ZnMnF4 (space group P21/c, no. 14), (010) surface plane, 4.8 Å thick film by r²SCAN (remark: not the ground state) -> calculated electronic band gap 2.6 eV
In3Zr2Sc (space group Cmmm, no. 65), (100) surface plane, 4.4 Å thick film by MS0 (remark: doubtful: it includes the strain energy of another functional's geometry) -> E_surf 1.3 J/m²